Simulation summary

an isolated Ti adatom at a close-packed step edge of Cu(100) was studied in r2SCAN+rVV10 (remark: this method missed its lab check on barriers), where its activation energy for adatom hopping on the upper terrace equals 0.392 eV, its barrier to adatom hopping along the ascending step edge, on the lower terrace side equals 0.242 eV, its step-down diffusion barrier via the hopping mechanism, relative to the upper-edge site equals 0.920 eV, its E_ES (hopping), descent saddle relative to terrace saddle equals 0.680 eV, its activation energy for step descent via the exchange mechanism, starting at the upper edge equals 0.448 eV and its Ehrlich-Schwoebel (ES) barrier, exchange mechanism, as descent saddle minus terrace saddle equals 0.209 eV.
a single Ru adatom at an A step (with a square microfacet), with Zn in every third site of its edge, of Ru(0001) was studied in RPBE (remark: the same calculation in r2SCAN+rVV10 missed its lab check on barriers; the adatom is metastable, as it's lower once it enters or rearranges the surface; the added element's arrangement is assumed), where its activation energy for adatom hopping on the upper terrace equals 0.801 eV, its barrier to adatom hopping along the ascending step edge, on the lower terrace side equals 1.476 eV, its step-down diffusion barrier via the hopping mechanism, relative to the upper-edge site equals 0.935 eV, its E_ES (hopping), descent saddle relative to terrace saddle equals 0.436 eV, its activation energy for step descent via the exchange mechanism, starting at the upper edge equals 0.494 eV and its Ehrlich-Schwoebel (ES) barrier, exchange mechanism, as descent saddle minus terrace saddle equals -0.005 eV.